DFT results

crystal, space group, case, method, volume [Å³/atom]
monoclinic Ba2Br2HgOS, Cm, -, HSE06, 31.7
cubic antiperovskite Mg3NSb, -, at 2 gigapascals, optB88-vdW, 16.6